## monoclinic Ga₂O₃ [C2/m], β-gallia-type structure, axes b < c < a, β = 104°, in tension along [100], other stresses relaxed
r2SCAN results
interatomic distance of the most elongated Ga-O neighbor pair at 10% strain in tension: 2.296 Å
interatomic distance of the most elongated Ga-O neighbor pair at 11.2% strain in tension: 2.393 Å
interatomic distance of the most elongated Ga-O neighbor pair at 12.5% strain in tension: 2.513 Å